DFT results

Compound, Symmetry, System, Theory, Remark, Result
Cd8Ni4Li, #139, "partner: Mg(0001), face: (1 0 0)", "a learned potential, on a structure that it relaxed and DFT didn't", -, "MLIP work of adhesion Wad with Mg(0001) (MLIP-relaxed structure, no DFT relaxation) 1.94 J m-2"
Fm-3m Cs2TeCl6(100) on C2/c GdNbO4(010), -, -, r2SCAN+rVV10, -, work of separation 0.276 J m-2; shortest film–substrate distance 2.97 Å; dipole-induced potential shift at the interface -1.38 eV
ruthenium deposited on aluminum phosphide (001), -, -, r2SCAN with HSE06 band edges, this method failed a lab check: a barrier's change between two contacts on one III–V crystal; this method failed a lab check: a barrier's change between two nitrides or other such compounds on Si or Ge, ΦBn 0.777 eV; ΦBp 1.48 eV
thulium deposited on indium phosphide (110), -, -, r2SCAN meta-GGA, -, specific interfacial energy -3.82 J m-2
LaOCl on WSSe, -, -, r2SCAN+rVV10 with HSE06 band edges, -, conduction band discontinuity ΔEc (positive if higher in LaOCl) 1.10 eV
GST(0001) [P-3m1] on a Cu2SiS3(010) [Cc] substrate, -, -, r2SCAN+rVV10 with HSE06 band edges, -, valence band discontinuity ΔEv (positive if higher in Ge2Sb2Te5) 0.476 eV; conduction band discontinuity ΔEc (positive if higher in Ge2Sb2Te5) -1.70 eV
tantalum nitride (11-20) [P-6m2] on carbon(111) [Fd-3m], -, -, r2SCAN+rVV10 with HSE06 band edges, this method failed a lab check: a barrier's change between two metals on one substrate, ΦBn 3.83 eV; ΦBp 1.47 eV
rhenium(10-11) [P63/mmc] on scandium oxide (110) [Ia-3], -, -, r2SCAN+rVV10, -, shortest film–substrate distance 2.00 Å; dipole-induced potential shift at the interface 2.67 eV
I41md NbAs(001) on Pnma Sb2S3(101), -, -, r2SCAN+rVV10 with HSE06 band edges, this method failed a lab check: a barrier's change between two metals on one substrate, ΦBn 0.786 eV; ΦBp 0.999 eV
Cd2GeAs4(001) [Pnma] on strontium oxide (100) [Fm-3m], -, -, r2SCAN+rVV10, -, work of separation 0.351 J m-2; shortest film–substrate distance 3.40 Å; dipole-induced potential shift at the interface 0.628 eV
"P42/mnm IrO2(100) on P63/mmc GaSe(0001), fit 2", -, -, r2SCAN+rVV10, -, shortest film–substrate distance 2.59 Å; dipole-induced potential shift at the interface 1.59 eV
AlGaAs2(100) [P-4m2] [zincblende (110)] on indium monoselenide (0001) [P63/mmc], -, -, r2SCAN+rVV10, -, work of separation 0.195 J m-2; shortest film–substrate distance 3.44 Å; dipole-induced potential shift at the interface 0.00135 eV
NiLuBC, #129, -, r2SCAN+rVV10, -, crystallographic density Dx 9.46 g cm⁻³; formation energy with respect to competing phases -45 meV atom⁻¹; energy of cohesion 6.54 eV atom⁻¹; density of states at the Fermi level 0.16 per eV per atom
hafnium diboride (10-11) [P6/mmm] on tungsten diselenide (0001) [P63/mmc], -, -, r2SCAN+rVV10, -, shortest film–substrate distance 2.84 Å; dipole-induced potential shift at the interface 0.176 eV
gold(111) [Fm-3m] on YNiSb(110) [F-43m], -, -, r2SCAN+rVV10, -, shortest film–substrate distance 2.62 Å; dipole-induced potential shift at the interface 1.57 eV
cadmium deposited on Cd2SeTe(110), -, -, r2SCAN meta-GGA, -, specific interfacial energy 0.482 J m-2
junction between In0.4375Ga0.5625P0.4375Sb0.5625 and In0.25Ga0.75P0.375Sb0.625 on a (110) InAs0.4375P0.5625 substrate, -, -, HSE06+SOC, -, conduction band discontinuity ΔEc (positive if higher in In0.25Ga0.75P0.375Sb0.625) -0.0181 eV; valence band discontinuity ΔEv (positive if higher in In0.4375Ga0.5625P0.4375Sb0.5625) -0.0772 eV; calculated energy gap of In0.4375Ga0.5625P0.4375Sb0.5625 0.654 eV; calculated energy gap of In0.25Ga0.75P0.375Sb0.625 0.558 eV
AlCr4, #87, -, r2SCAN meta-GGA, -, shear modulus of elasticity 127 GPa; E 278 GPa
Pm-3n Nb3Pt(110) on R-3m RbYS2(10-14), -, -, r2SCAN+rVV10 with HSE06 band edges, this method failed a lab check: a barrier's change between two metals on one substrate, ΦBn 0.574 eV; ΦBp 2.65 eV
Sn3Nb4, #139, -, r2SCAN meta-GGA, -, calculated E_gap 0.0 eV
C2/c Y2MoO6(100) on Pnma Ba3GeO(010), -, -, r2SCAN+rVV10, -, work of separation 1.14 J m-2; shortest film–substrate distance 2.30 Å; dipole-induced potential shift at the interface 1.91 eV
V3TiC4, #221, partner: Zn(0001), "a learned potential, on a structure that it relaxed and DFT didn't", -, "MLIP work of adhesion Wad with Zn(0001) (MLIP-relaxed structure, no DFT relaxation) 1.34 J m-2; wetting ratio with Zn(0001) from a machine-learned potential (structure relaxed with that potential, not with DFT) 1.117"
tungsten mononitride (10-10) [P-6m2] on SiGe(110) [F-43m], -, -, r2SCAN+rVV10, this method failed a lab check: work of separation, work of separation 1.17 J m-2
tungsten carbide (10-10) [P-6m2] on copper gallium oxide (01-12) [R-3m], -, -, r2SCAN+rVV10 with HSE06 band edges, this method failed a lab check: a barrier's change between two metals on one substrate, ΦBn 1.22 eV; ΦBp 1.22 eV